Computed values

1. amorphous InGaZnO4 (cooled at 270 K/ps), O atom (bonded to 1 In, 1 Ga and 1 Zn at 1.85 to 2.08 Å), defect-free, quenched sample 3: r2SCAN with semicore states (remark: such values missed their lab check; a learned potential made the glass) ¹⁷O C_Q 4.37 MHz
2. gas-phase dissociative ionization e⁻ + Si(vinyl)Cl → Si(vinyl)⁺ + Cl + 2 e⁻: r2SCAN-D4//ωB97X-D3(BJ) (remark: not checked against measurements) thermodynamic threshold energy at 0 K 11.40 eV